DFT results

According to DFT (LDA), a neutral Ag-on-Cu antisite in AgCuNiAl in F-43m (32-atom cell) has an average DOS within approximately ±0.4 eV of the Fermi level of 0.405 states/eV per atom. At the DFT-PBE level, an Al3P2As(010) slab in Imm2, No. 44 (5.9 Å thick) (remark: doubtful: it includes the strain energy of another functional's geometry) shows a surface formation energy of 0.97 J m-2.